Calculations on an O atom (bonded to 2 Ga and 1 Zn; 3.52 Å from the defect) at an O vacancy (charge 0; the missing O was bonded to 2 Ga and 2 Zn; nearest metals Zn at 1.5 Å, Ga at 1.5 Å, Zn at 2.3 Å, Ga at 2.3 Å and Ga at 3.5 Å) in amorphous mixed oxide of indium, gallium and zinc in the atomic proportions 1:3:2 with DFT (r2SCAN) (remark: such values missed their lab check; a learned potential made the glass) yield an electric quadrupole coupling constant C_Q of the O-17 nucleus of 4.38 MHz and an asymmetry ηQ of the quadrupole coupling tensor of 0.35.
Calculations on an O atom (bonded to 1 In, 1 Ga and 1 Zn; to 1 In, 1 Ga and 2 Zn without the defect; 3.98 Å from the defect) at interstitial H (charge +1; as a hydroxyl; nearest metals Ga at 2.5 Å, Zn at 2.6 Å, Zn at 2.8 Å, In at 2.9 Å and In at 2.9 Å) in amorphous mixed oxide of indium, gallium and zinc in the atomic proportions 2:3:1 with HSE06 on r2SCAN geometries (remark: such values missed their lab check; a learned potential made the glass) yield an electric quadrupole coupling constant C_Q of the O-17 nucleus of 5.06 MHz.
With LAK on r2SCAN geometries, we obtain for an O atom (bonded to 2 In and 1 Ga; 2.77 Å from the defect) at two interstitial H from a split H2 (charge 0; as one H on metal and a hydroxyl; the metals nearest to either H are In at 1.7 Å, Ga at 2.5 Å, In at 2.7 Å, In at 2.8 Å and In at 3.0 Å) in a-InGaO (In:Ga = 2:1) (remark: such values missed their lab check; a learned potential made the glass) an electric quadrupole coupling constant C_Q of the O-17 nucleus of 4.25 MHz.
With r2SCAN with semicore states, we obtain for an O atom (bonded to 3 Ga at 1.90 to 1.92 Å) in amorphous mixed oxide of indium, gallium and zinc in the atomic proportions 1:4:1 (defect-free, quenched sample 6) (remark: such values missed their lab check; a learned potential made the glass) an electric quadrupole coupling constant C_Q of the O-17 nucleus of 6.01 MHz.
With DFT (r2SCAN), we obtain for an O atom (bonded to 1 In, 1 Ga and 2 Zn; 2.83 Å from the defect) at interstitial H (charge +1; as a hydroxyl; nearest metals Ga at 2.4 Å, Zn at 2.5 Å, Ga at 2.8 Å, Zn at 2.9 Å and Ga at 3.1 Å) in amorphous In-Ga-Zn oxide (In:Ga:Zn = 3:2:1) (remark: such values missed their lab check; a learned potential made the glass) an electric quadrupole coupling constant C_Q of the O-17 nucleus of 1.37 MHz and an asymmetry ηQ of the quadrupole coupling tensor of 0.81.
With LAK on r2SCAN geometries, we obtain for an O atom (of a hydroxyl; neighbours Ga at 1.95 Å (which has 5 O), Ga at 2.06 Å (5 O), In at 2.39 Å (6 O); H at 0.973 Å; 0.97 Å from the defect) at interstitial H (charge +1; as a hydroxyl; nearest metals Ga at 2.3 Å, Ga at 2.4 Å, In at 2.8 Å, Ga at 3.0 Å and Ga at 3.0 Å) in a-InGaO (In:Ga = 1:2) (remark: such values missed their lab check; a learned potential made the glass) an electric quadrupole coupling constant C_Q of the O-17 nucleus of 6.49 MHz and an asymmetry ηQ of the quadrupole coupling tensor of 0.89.
Calculations on an O atom (bonded to 1 In and 3 Zn; 2.59 Å from the defect) at two interstitial H from a split H2 (charge 0; as one H on metal and a hydroxyl; the metals nearest to either H are Zn at 1.6 Å, Zn at 1.7 Å, Zn at 2.5 Å, Zn at 2.5 Å and In at 2.7 Å) in a-InZnO (In:Zn = 1:3) with HSE06 on r2SCAN geometries (remark: such values missed their lab check; a learned potential made the glass; includes a lasting rearrangement of the glass) yield an electric quadrupole coupling constant C_Q of the O-17 nucleus of 2.47 MHz.
With LAK on r2SCAN geometries, we obtain for an O atom (bonded to 1 In and 2 Zn at 1.90 to 2.15 Å) in a-InZnO (In:Zn = 1:5) (defect-free, quenched sample 6) (remark: such values missed their lab check; a learned potential made the glass) an electric quadrupole coupling constant C_Q of the O-17 nucleus of 4.16 MHz.
Calculations on an O atom (bonded to 1 Ga and 3 Zn; 3.64 Å from the defect) at interstitial H (charge +1; as a hydroxyl; nearest metals Zn at 2.5 Å, Zn at 2.5 Å, Zn at 2.6 Å, Zn at 2.8 Å and Zn at 2.9 Å) in a-GaZnO (Ga:Zn = 1:5) with HSE06 on r2SCAN geometries (remark: such values missed their lab check; a learned potential made the glass; includes a lasting rearrangement of the glass; the sign means little, as η is near 1) yield an electric quadrupole coupling constant C_Q of the O-17 nucleus of 3.48 MHz.
Calculations on an O atom (bonded to 2 Ga and 1 Zn; 3.42 Å from the defect) at an O vacancy (charge 0; the missing O was bonded to 2 Ga and 1 Zn; nearest metals Ga at 1.3 Å, Zn at 1.8 Å, Ga at 2.4 Å, Ga at 2.9 Å and Zn at 3.5 Å) in amorphous Ga-Zn oxide (Ga:Zn = 5:1) with LAK on r2SCAN geometries (remark: such values missed their lab check; a learned potential made the glass) yield an electric quadrupole coupling constant C_Q of the O-17 nucleus of 4.95 MHz.
With LAK on r2SCAN geometries, we obtain for an O atom (neighbours Zn at 1.98 Å (which has 4 O), In at 2.11 Å (5 O), In at 2.22 Å (6 O), In at 2.26 Å (4 O); 2.67 Å from the defect) at an O vacancy holding one H (charge +1; as H on metal; the missing O was bonded to 4 In; nearest metals In at 2.0 Å, In at 2.4 Å, In at 2.4 Å, In at 2.9 Å and In at 3.4 Å) in a-InZnO (In:Zn = 5:1) (remark: such values missed their lab check; a learned potential made the glass) an electric quadrupole coupling constant C_Q of the O-17 nucleus of -2.39 MHz and an asymmetry ηQ of the quadrupole coupling tensor of 0.30.
With HSE06 on r2SCAN geometries, we obtain for an O atom (bonded to 1 In and 2 Ga; 2.64 Å from the defect) at interstitial H (charge -1; as H on metal; nearest metals Ga at 1.8 Å, In at 1.9 Å, In at 3.0 Å, In at 3.6 Å and In at 3.7 Å) in a-InGaO (In:Ga = 1:1) (remark: such values missed their lab check; a learned potential made the glass; usually not the lowest form at this charge; includes a lasting rearrangement of the glass) an electric quadrupole coupling constant C_Q of the O-17 nucleus of 5.49 MHz.
Calculations on an O atom (bonded to 2 In and 1 Ga; 3.68 Å from the defect) at an O vacancy holding one H (charge -1; as H on metal; the missing O was bonded to 2 In, 1 Ga and 1 Zn; nearest metals Zn at 2.0 Å, In at 2.2 Å, In at 2.3 Å, Ga at 2.5 Å and Ga at 3.3 Å) in amorphous In-Ga-Zn oxide (In:Ga:Zn = 4:1:1) with HSE06 on r2SCAN geometries (remark: such values missed their lab check; a learned potential made the glass; it may ionize in a larger cell; metals trap two of the electrons, and in HSE06 such forms are almost never as stable as charge +1) yield an electric quadrupole coupling constant C_Q of the O-17 nucleus of 4.72 MHz.
Calculations on an O atom (bonded to 3 In; 3.39 Å from the defect) at an O vacancy holding two H (charge +2; as one H on metal and a hydroxyl; the missing O was bonded to 4 In; nearest metals In at 1.9 Å, In at 2.4 Å, In at 2.5 Å, In at 2.9 Å and Zn at 3.5 Å) in amorphous In-Zn oxide (In:Zn = 2:1) with DFT (r2SCAN) (remark: such values missed their lab check; a learned potential made the glass) yield an electric quadrupole coupling constant C_Q of the O-17 nucleus of 5.48 MHz and an asymmetry ηQ of the quadrupole coupling tensor of 0.41.
Calculations on an O atom (bonded to 2 Ga and 1 Zn; 3.17 Å from the defect) at interstitial H (charge -1; as H on metal; nearest metals Zn at 1.7 Å, Ga at 2.0 Å, Zn at 2.0 Å, Ga at 3.1 Å and Zn at 3.2 Å) in amorphous mixed oxide of indium, gallium and zinc in the atomic proportions 2:1:2 with LAK on r2SCAN geometries (remark: such values missed their lab check; a learned potential made the glass; usually not the lowest form at this charge) yield an electric quadrupole coupling constant C_Q of the O-17 nucleus of 4.55 MHz.
With DFT (r2SCAN), we obtain for an O atom (bonded to 3 In and 1 Ga; 3.79 Å from the defect) at two interstitial H from a split H2 (charge 0; as one H on metal and a hydroxyl; the metals nearest to either H are In at 1.9 Å, In at 2.0 Å, In at 2.5 Å, In at 2.6 Å and In at 2.7 Å) in amorphous mixed oxide of indium, gallium and zinc in the atomic proportions 10:1:1 (remark: such values missed their lab check; a learned potential made the glass) an electric quadrupole coupling constant C_Q of the O-17 nucleus of 2.92 MHz and an asymmetry ηQ of the quadrupole coupling tensor of 0.18.
With LAK on r2SCAN geometries, we obtain for an O atom (bonded to 4 In; 3.52 Å from the defect) at interstitial H (charge -1; as a hydroxyl; nearest metals Ga at 2.6 Å, Ga at 2.7 Å, In at 2.7 Å, In at 2.8 Å and In at 3.2 Å) in amorphous In-Ga-Zn oxide (In:Ga:Zn = 3:1:1) (remark: such values missed their lab check; a learned potential made the glass; metals trap two of the electrons, and in HSE06 such forms are almost never as stable as charge +1) an electric quadrupole coupling constant C_Q of the O-17 nucleus of 2.53 MHz.
Calculations on an O atom (bonded to 3 Ga; 3.59 Å from the defect) at an O vacancy holding one H (charge +1; as H on metal; the missing O was bonded to 3 Ga; nearest metals Ga at 1.7 Å, Ga at 2.1 Å, Ga at 2.3 Å, Ga at 3.3 Å and Ga at 3.3 Å) in amorphous-phase Ga2O3 with HSE06 on r2SCAN geometries (remark: such values missed their lab check; a learned potential made the glass) yield an electric quadrupole coupling constant C_Q of the O-17 nucleus of 5.92 MHz.
With LAK on r2SCAN geometries, we obtain for an O atom (bonded to 2 Ga and 1 Zn; 3.74 Å from the defect) at interstitial H (charge -1; as H on metal; nearest metals Ga at 1.6 Å, In at 2.2 Å, Zn at 2.6 Å, Zn at 2.7 Å and Ga at 3.6 Å) in amorphous mixed oxide of indium, gallium and zinc in the atomic proportions 1:1:2 (remark: such values missed their lab check; a learned potential made the glass; usually not the lowest form at this charge; includes a lasting rearrangement of the glass) an electric quadrupole coupling constant C_Q of the O-17 nucleus of 3.85 MHz.
Calculations on an O atom (bonded to 3 Ga and 1 Zn; to 3 Ga without the defect; 3.27 Å from the defect) at interstitial H (charge +1; as a hydroxyl; nearest metals Zn at 2.5 Å, Ga at 2.5 Å, Zn at 2.5 Å, Zn at 2.6 Å and Ga at 2.8 Å) in amorphous Ga-Zn oxide (Ga:Zn = 1:1) with LAK on r2SCAN geometries (remark: such values missed their lab check; a learned potential made the glass; includes a lasting rearrangement of the glass; the sign means little, as η is near 1) yield an electric quadrupole coupling constant C_Q of the O-17 nucleus of -3.18 MHz.
Calculations on an O atom (bonded to 3 Ga at 1.81 to 2.07 Å) in a-GaZnO (Ga:Zn = 2:1) (defect-free, quenched sample 8) with r2SCAN with semicore states (remark: such values missed their lab check; a learned potential made the glass; the sign means little, as η is near 1) yield an electric quadrupole coupling constant C_Q of the O-17 nucleus of -5.46 MHz.
With LAK on r2SCAN geometries, we obtain for an O atom (bonded to 1 Ga and 3 Zn at 1.86 to 2.04 Å) in a-GaZnO (Ga:Zn = 1:2) (defect-free, quenched sample 4) (remark: such values missed their lab check; a learned potential made the glass) an electric quadrupole coupling constant C_Q of the O-17 nucleus of 2.34 MHz.
Calculations on an O atom (bonded to 1 In and 2 Ga; 2.86 Å from the defect) at an O vacancy holding one H (charge +1; as H on metal; the missing O was bonded to 3 In and 1 Zn; nearest metals In at 2.0 Å, Zn at 2.0 Å, In at 2.3 Å, In at 2.4 Å and Ga at 3.2 Å) in amorphous mixed oxide of indium, gallium and zinc in the atomic proportions 2:1:1 with DFT (r2SCAN) (remark: such values missed their lab check; a learned potential made the glass) yield an electric quadrupole coupling constant C_Q of the O-17 nucleus of 5.42 MHz and an asymmetry ηQ of the quadrupole coupling tensor of 0.89.
Calculations on an O atom (bonded to 2 In and 1 Zn; 3.32 Å from the defect) at an O vacancy holding one H (charge +1; as H on metal; the missing O was bonded to 2 In and 2 Zn; nearest metals Zn at 2.0 Å, In at 2.1 Å, In at 2.4 Å, Zn at 2.5 Å and Zn at 3.5 Å) in amorphous In-Ga-Zn oxide (In:Ga:Zn = 2:1:3) with DFT (r2SCAN) (remark: such values missed their lab check; a learned potential made the glass) yield an electric quadrupole coupling constant C_Q of the O-17 nucleus of 5.26 MHz and an asymmetry ηQ of the quadrupole coupling tensor of 0.55.